DFT results

AlGa4InN6 (Pmm2, orthorhombic) (carriers: holes) was studied in PBEsol, with the gap widened to HSE06's, where its electronic part of the relative permittivity after widening the bandgap to that of HSE06 equals 5.3 and its static relative permittivity ε_r with the bandgap opened to match HSE06 equals 10.0.
Within r2SCAN, Al2Zn2La (I4/mmm, tetragonal) (spin-orbit: if heavy) is found to have a 300 K resistivity of 8-nm-wide square nanowires from r2SCAN, corrected for spin-orbit interaction where applicable of 33.2 uOhm cm.
In3ZnS4 (R-3m, rhombohedral) was studied in r2SCAN, where its E_f equals -0.70 eV/atom.
Within r2SCAN, ZnAg4Ba (P-6m2, hexagonal) is found to have a crystallographic density D_x of 7.91 g/cm3, a signed distance to the hull of all other phases (positive above) of 25 meV atom⁻¹, a cohesive energy per atom of 2.66 eV/atom and a density of states at the Fermi level of 0.38 per eV per atom.
Within r²SCAN+rVV10, BiAgCa2Te4 (Cmmm, orthorhombic) is found to have an average volume per atom of 30.7 Å3/atom.
Within r2SCAN, Ga3In5Sr3BaGe15 (R3, rhombohedral) (temperature: 300) is found to have a lattice thermal conductivity along the most conductive direction at 300 K (BTE, r2SCAN) of 0.45 W/mK, an average LTC at 300 K excluding isotope scattering, from r2SCAN Boltzmann transport calculations of 0.41 W/mK, a four-phonon contribution to the total scattering rate of heat-carrying phonons at 300 K (BTE, r2SCAN) of 12.9 %, a phonon MFP at 50% of cumulative κ_L at 300 K from the Boltzmann transport equation with r2SCAN of 5.5 nm, a phononic thermal conductivity κ_ph parallel to the crystallographic a axis at 300 K from the BTE at the r2SCAN level of 0.39 W/mK and a b-axis lattice thermal conductivity at 300 K from the Boltzmann transport equation with r2SCAN of 0.39 W/mK.
Within PBEsol, Hf3MgB4C2 (R-3m, rhombohedral) is found to have an average volume per atom of 10.8 Å3/atom.
The (11-22) surface of BaSi4O9 (P-6c2) was studied in r2SCAN, where its surface formation energy equals 1.18 J/m2.
Gd3ScO6 (P21/c) was studied in r2SCAN (remark: the magnetic order is undecided), where its largest atom-resolved magnetic moment equals 6.85 μ_B, its saturation magnetization equals 0.60 T and its E(lowest non-FM order) − E(FM) equals -2 meV per magnetic atom.
Y6Cu11O24 (P-1) was studied in r²SCAN+U with the gap of HSE06, with independent particles, where its Im(ñ) of the film at 248 nm equals 1.31 and its thin-film refractive index (n) at λ = 248 nm equals 1.77.
Within r²SCANh, W2NdPrN6 (Pc, monoclinic) is found to have an E_f of -1.13 eV/atom.
Within r2SCAN, GaCdAsS (Pmn21, orthorhombic) is found to have a crystallographic density D_x of 5.02 g/cm3, a signed distance to the hull of all other phases (positive above) of 12 meV atom⁻¹ and a cohesive energy per atom of 3.05 eV/atom.
SnTi3O8 (Immm, orthorhombic) was studied in r²SCAN with the gap of HSE06, with independent particles, where its Im(ñ) of the film at 633 nm equals 0.00 and its thin-film refractive index (n) at λ = 633 nm equals 2.39.
Bi2SnMg4Ba (R-3m, rhombohedral) was studied in HSE06, where its E_f equals -0.58 eV/atom.
Within G₀W₀@r²SCAN, rock-salt silicon carbide is found to have a G0W0 electron lifetime at 2 eV of 6.1 fs, a G₀W₀ IMFP for 2 eV electrons of 6.9 nm, a G₀W₀ IMFP for 5 eV electrons of 4.2 nm, a hot-hole lifetime at 2 eV (G0W0) of 4.5 fs and a hole IMFP at 2 eV (G0W0) of 4.7 nm.
Within r²SCAN+rVV10, PaTe5 (Cmcm, orthorhombic) is found to have an average volume per atom of 37.0 Å3/atom.